Computed values

HfTiIr (Imma, No. 74) | r2SCAN meta-GGA | modulus of rigidity (G): 87.9 GPa | modulus of elasticity in tension: 229 GPa | Poisson's ratio (μ): 0.30 | crystallographic density Dx: 13.5 g/cm3 | bulk modulus: 190 GPa | universal anisotropy index (5G_V/GR + KV/KR − 6): 0.61
NiPt3B2 (C2/m, No. 12) | r2SCAN meta-GGA | modulus of rigidity (G): 65.6 GPa | modulus of elasticity in tension: 181 GPa | Poisson's ratio (μ): 0.38 | crystallographic density Dx: 15.2 g/cm3 | bulk modulus: 246 GPa | universal anisotropy index (5G_V/GR + KV/KR − 6): 3.4
cesium fluoborate (Pnma, No. 62) | r2SCAN meta-GGA | modulus of rigidity (G): 6.5 GPa | modulus of elasticity in tension: 17.2 GPa | Poisson's ratio (μ): 0.33 | crystallographic density Dx: 3.44 g/cm3 | bulk modulus: 16.1 GPa | universal anisotropy index (5G_V/GR + KV/KR − 6): 0.77; vs lab value: density = 3.305 g/cm³ (barite type)
Mg4Pt2GaAl (P-6m2, No. 187) | r2SCAN meta-GGA | modulus of rigidity (G): 54.8 GPa | modulus of elasticity in tension: 138 GPa | Poisson's ratio (μ): 0.26 | crystallographic density Dx: 6.85 g/cm3 | bulk modulus: 94.0 GPa | universal anisotropy index (5G_V/GR + KV/KR − 6): 0.14
Ni5Se8 (F-43m, No. 216) | r2SCAN meta-GGA | modulus of rigidity (G): 28.0 GPa | modulus of elasticity in tension: 74.3 GPa | Poisson's ratio (μ): 0.33 | crystallographic density Dx: 6.35 g/cm3 | bulk modulus: 71.8 GPa | universal anisotropy index (5G_V/GR + KV/KR − 6): 0.04
CaYPd2Ga2 (P-3m1, No. 164) | r2SCAN meta-GGA | modulus of rigidity (G): 24.9 GPa | modulus of elasticity in tension: 67.2 GPa | Poisson's ratio (μ): 0.35 | crystallographic density Dx: 6.41 g/cm3 | bulk modulus: 65.6 GPa | universal anisotropy index (5G_V/GR + KV/KR − 6): 0.52
HoFeC2 (Amm2, No. 38) | r2SCAN meta-GGA | modulus of rigidity (G): 96.4 GPa | modulus of elasticity in tension: 241 GPa | Poisson's ratio (μ): 0.25 | crystallographic density Dx: 8.40 g/cm3 | bulk modulus: 152 GPa | universal anisotropy index (5G_V/GR + KV/KR − 6): 0.49
V6AuGe (Pm-3, No. 200) | r2SCAN meta-GGA | modulus of rigidity (G): 84.5 GPa | modulus of elasticity in tension: 213 GPa | Poisson's ratio (μ): 0.26 | crystallographic density Dx: 8.43 g/cm3 | bulk modulus: 147 GPa | universal anisotropy index (5G_V/GR + KV/KR − 6): 0.10